{"formula": "WMo3O12", "sg": "Amm2", "case": "sheet, 1 layer", "xc": "r2SCAN+rVV10", "calculated smallest direct gap [eV]": 1.262}
{"formula": "zircon-type BNbO₄", "xc": "HSE06@PBE", "calculated smallest direct gap [eV]": 4.892}